Computed values

AgSn5Sb4 (100) surface (I4/mmm), 9.0 Å thick film; r2SCAN; mean distance to the closest neighbouring atom 2.945 Å; separation of the film's two opposite outermost atomic planes 6.422 Å; minimum nearest-neighbour distance 2.765 Å
Ta3Nb2V2N7 (P3m1), Sn substituting for Nb (Sn_Nb) (site 1 of 2), 12.5% Sn doping; PBEsol (remark: doubtful); net spin magnetic moment per cell 0.219 μ_B; largest on-site spin moment 0.018 μ_B
WIrRh (P21/m), (010) surface, 6.5 Å film; r2SCAN+SOC; N(E) within ~0.2 eV of EF 1.115 states/eV per atom
L21 MnCo2Sn, Na substituting for Sn (Na_Sn), 1/8 substitution; AM05; N(E) within ~0.4 eV of EF 0.700 states/eV per atom; spin polarisation near the Fermi level 27.83 %; net spin magnetic moment per cell 37.69 μ_B; largest on-site spin moment 3.094 μ_B